| Compound | System | Method | Remark | Result |
|---|---|---|---|---|
| amorphous Ta2O5 | reaction Ta-O + CH3OH → Ta-OCH3 + H-O of one molecule with one Ta-O bond, at one 2.11 Å bond picked as typical, with the attacked Ta bonded to 6 O, and the leaving O to 3 Ta at angles of 104° and 127° to the bond, with the molecule beside it, before it reacts | r²SCAN+rVV10 | a learned potential made the glass; other bonds change too | QTAIM charge of the attacked Ta center 2.90 e; Bader charge on the leaving O atom -1.27 e; Bader effective charge of the O atom originating from the molecule -1.25 e; atoms-in-molecules (AIM) net charge of the transferred hydrogen 0.68 e |
| Ta<sub>3</sub>N<sub>5</sub> with an amorphous structure | reaction Ta-N + NH3 → Ta-NH2 + H-N of one molecule with one Ta-N bond, activated complex at one 1.97 Å bond selected for a low-lying TS, attacked Ta centre with 5 N ligands, departing N linked to 3 Ta at 100° and 135° to that bond | r²SCAN+rVV10 | a learned potential made the glass; other bonds change too; the attacked bond doesn't fully break | QTAIM charge of the attacked Ta center 2.59 e; Bader charge on the leaving N atom -1.56 e; Bader effective charge of the N atom originating from the molecule -1.34 e; atoms-in-molecules (AIM) net charge of the transferred hydrogen 0.49 e |